(0001)-oriented graphite, one impact of a neutral 42 eV Ar atom, incident along the normal, aimed at a point 0.1 Å from the middle of the widest gap between the top atoms, on a line that passes 1.32 Å from C at the top and 1.36 Å from C at the top, slab at 0 K by r2SCAN molecular dynamics (remark: the total energy wasn't well conserved; one trajectory, not a mean) → highest recoil energy among the slab's carbon atoms 3.32 eV